Calculations on the gas-phase reaction SeI2 → SeI + I with PBE0-D3(BJ) (remark: spin-orbit coupling is treated only roughly) yield a bond strength as the dissociation enthalpy at T = 298 K of 150.4 kJ mol⁻¹ and a reaction entropy at a temperature of 298 K and a pressure of 1 bar of 114 J/(mol K).

Calculations on the gas-phase reaction Cu(tfac) → Cu + tfac (tfac: trifluoroacetylacetonato) with ωB97M-V//PBE0-D3(BJ) (remark: not checked against measurements) yield a bond strength as the dissociation enthalpy at T = 298 K of 346.0 kJ mol⁻¹, a reaction Gibbs free energy at 298 K and 1 bar of 303 kJ mol⁻¹, a reaction Gibbs free energy at 500 K and 1 bar of 274 kJ mol⁻¹ and a reaction Gibbs free energy at 700 K and 1 bar of 245 kJ mol⁻¹.

With ωB97M-V//PBE0-D3(BJ), we obtain for the gas-phase reaction Zn(acnac)2 → Zn(acnac) + acnac (acnac: 4-methylamino-3-penten-2-onato) (remark: not checked against measurements) a bond strength as the dissociation enthalpy at T = 298 K of 407.3 kJ mol⁻¹, a reaction Gibbs free energy at 298 K and 1 bar of 344 kJ mol⁻¹, a reaction Gibbs free energy at 500 K and 1 bar of 299 kJ mol⁻¹ and a reaction Gibbs free energy at 700 K and 1 bar of 254 kJ mol⁻¹.

Calculations on the gas-phase reaction PbCl4 → PbCl3 + Cl with ωB97M-V//PBE0-D3(BJ) yield a bond strength as the dissociation enthalpy at T = 298 K of 253.8 kJ mol⁻¹, a reaction Gibbs free energy at 298 K and 1 bar of 209 kJ mol⁻¹, a reaction Gibbs free energy at 500 K and 1 bar of 178 kJ mol⁻¹ and a reaction Gibbs free energy at 700 K and 1 bar of 147 kJ mol⁻¹.

With r²SCAN-D4//PBE0-D3(BJ), we obtain for the gas-phase reaction Cd(OH)2 → Cd(OH) + OH (remark: not checked against measurements) a bond strength as the dissociation enthalpy at T = 298 K of 329.2 kJ mol⁻¹.

With ωB97M(2)//PBE0-D3(BJ), we obtain for the gas-phase reaction GaBr3(AsH3) → GaBr3 + AsH3 (remark: this method missed its lab check) a bond strength as the dissociation enthalpy at T = 298 K of 48.9 kJ mol⁻¹.

With PBE0-D3(BJ), we obtain for the gas-phase reaction Pt(CO)3(py) → Pt(CO)2(py) + CO (py: pyridine) (remark: not checked against measurements) a bond strength as the dissociation enthalpy at T = 298 K of 72.3 kJ mol⁻¹ and a reaction entropy at a temperature of 298 K and a pressure of 1 bar of 143 J/(mol K).

With ωB97M(2)//PBE0-D3(BJ), we obtain for the gas-phase reaction Sc(thd)3 → Sc(thd)2 + thd (thd: 2,2,6,6-tetramethyl-3,5-heptanedionato) (remark: not checked against measurements; the functionals disagree widely) a bond strength as the dissociation enthalpy at T = 298 K of 524.9 kJ mol⁻¹.

With r²SCAN-D4//PBE0-D3(BJ), we obtain for the gas-phase reaction MoCp(allyl)(CO)2 → MoCp(CO)2 + allyl (remark: not checked against measurements; a ground state's spin is unsure) a bond strength as the dissociation enthalpy at T = 298 K of 314.6 kJ mol⁻¹.

With ωB97M(2)//PBE0-D3(BJ), we obtain for the gas-phase reaction PCl2(NEtMe) → PCl2 + NEtMe (remark: not checked against measurements) a bond strength as the dissociation enthalpy at T = 298 K of 311.4 kJ mol⁻¹.

With PBE0-D3(BJ), we obtain for the gas-phase reaction SiBr(NMe2)3 → Si(NMe2)3 + Br a bond strength as the dissociation enthalpy at T = 298 K of 415.0 kJ mol⁻¹ and a reaction entropy at a temperature of 298 K and a pressure of 1 bar of 138 J/(mol K).

Calculations on the gas-phase reaction Ga(SH)3 → Ga(SH)2 + SH with r²SCAN-D4//PBE0-D3(BJ) (remark: not checked against measurements) yield a bond strength as the dissociation enthalpy at T = 298 K of 328.4 kJ mol⁻¹.